Simulation summary

formula; space group; case; functional; remark; result
SrCF; C2/m; -; WC; -; ΔEf -2.08 eV per atom
AgAu4Sn; #216; -; LDA; -; atomic volume 18.9 A^3/atom
SrMg2AlGe; I4mm; on the lattice of SrMg2SnGe; PBEsol; doubtful: the average over energy may be far from the value at the Fermi level itself, and can even change the other way; density of electronic states g(E) within roughly 0.4 eV on either side of the Fermi level 0.357 states/eV per atom
MgYAu2; #38; -; HSE06; -; ΔEf -0.70 eV per atom
Cr13CoIr2; #123; lattice fixed to that of Fe13CoIr2; r²SCAN; doubtful; "elastic stiffness coefficient c13 112.7 GPa; elastic stiffness coefficient c33 353.4 GPa; elastic stiffness coefficient c44 146.9 GPa; maximum spin magnetic moment on a single atom 2.342 μ_B; VRH Poisson's ratio 0.218; polycrystalline P-wave velocity 6.226 km s⁻¹"
Fe13Ga3; #38; at 10 GPa; r²SCAN; -; "a 8.018 Å; unit-cell edge length b 5.626 Å; c lattice constant 8.120 Å; theoretical density 8.479 g/cm^3; mean nearest-neighbour distance 2.431 Å; shortest Fe–neighbor distance in the first coordination shell 2.417 Å"
ZrTa5B6; #12; under biaxial strain of +2% in the (001) plane; PBEsol; -; atomic volume 12.6 A^3/atom
KLiZnTe2; I-4m2; -; PBEsol; -; bulk elastic modulus 24 GPa
SnSi5; C222; -; HSE06; -; calculated smallest valence-to-conduction band gap at the same k-point 1.008 eV
Ru2NiCuAl2; #99; at 20 GPa; WC; -; density of electronic states g(E) within roughly 0.4 eV on either side of the Fermi level 0.789 states/eV per atom
SrAuSe2; C2/m; -; HSE06; -; calculated band gap 0.00 eV
Hf3Si3N8; #146; under biaxial strain of +3% in the (0001) plane; MS2; doubtful; harmonic average of the effective mass of holes over crystal directions 1.766 m₀
Sb2InSn; #123; under biaxial strain of -1% in the (001) plane; r2SCAN-L; doubtful; elastic strain energy 3.117 meV per atom
Na3VSe4; #71; -; PBEsol; -; calculated band gap 0.83 eV
lead oxalate; #15; -; HSE06; -; calculated smallest valence-to-conduction band gap at the same k-point 4.261 eV
bismuth dioxide; #15; -; r²SCAN; -; "VRH shear modulus G 46.31 GPa; E_Hill 116.8 GPa; VRH Poisson's ratio 0.262; polycrystalline P-wave velocity 3.921 km s⁻¹; aggregate shear-wave velocity VS 2.228 km s⁻¹"